three-step thermal ALD of Mo on the Mo(321) surface with sequential MoOCl4, O2 and H2 exposures, doses: 10 Pa for 2 s then 100 Pa for 10 s then 100 Pa for 10 s, with 5 s purges; a mean-field microkinetic model on RPBE//rev-vdW-DF2 (worse than guessing on published processes) (remark: this model missed its lab check; every site acts as a step edge in the model; saturation is unsure, as dense layers rebuild the surface; no growth of Mo, with solid Mo4O11 favoured; that may be false, as this functional puts deposition too far uphill); net Mo growth per cycle (400 °C): -0.012 atoms/nm²
thermal ALD of MoSi2 on Si-terminated hexagonal MoSi2(10-11) from MoH2Cp2, then Si2H6, doses: 10 Pa for 2 s then 100 Pa for 10 s, with 5 s purges; a mean-field microkinetic model on r²SCAN+rVV10//rev-vdW-DF2 (worse than guessing on published processes) (remark: this model missed its lab check; growth from the precursor alone may be false; the model has no sink for the precursor's carbon, so any that stays limits growth; saturation is unsure, as dense layers rebuild the surface; no growth of MoSi2, with solid SiC favoured; that may be false, as this functional puts deposition too far uphill; not yet steady); net Mo growth per cycle (400 °C): 0.015 atoms/nm²; net Si growth per cycle (400 °C): 0.031 atoms/nm²
thermal ALD of Mo5Si3 on Si-terminated Mo5Si3(110) from MoBr4, then SiH2Cl2, doses: 10 Pa for 2 s then 100 Pa for 10 s, with 5 s purges; a mean-field microkinetic model on r²SCAN+rVV10//rev-vdW-DF2 (worse than guessing on published processes) (remark: this model missed its lab check; growth from the precursor alone may be false; some by-products' volatility is assumed; self-limited growth, off the film's composition; the outcome rests on a by-product's vapour pressure, which is very unsure); net Mo growth per cycle (400 °C): 0.32 atoms/nm²; net Si growth per cycle (400 °C): 0.65 atoms/nm²